Calculated properties

1. ordered BeMg0.5Cd0.5Se2 (space group I-4): HISS lowest optical phonon frequency at Γ (imaginary shown as negative) 81.74 cm⁻¹
2. ZrRhNiCu (space group Pmmm), uniaxially strained by +4.5% along [001]: SG4 mean density of states in a window of roughly ±0.2 eV centred on EF 0.201 states/eV per atom, mean magnitude of the group velocity on the Fermi surface 3.940 10⁵ m/s, strain energy per atom 15.18 meV atom⁻¹, stress along the uniaxial loading direction (positive for tension) 8.208 GPa
3. In8NP7 (space group P-4m2): PBEsol lowest optical phonon frequency at Γ (imaginary shown as negative) 58.44 cm⁻¹
4. RhPt2Zn (space group Cmmm): r2SCAN cell volume per atom 14.4 Å3/atom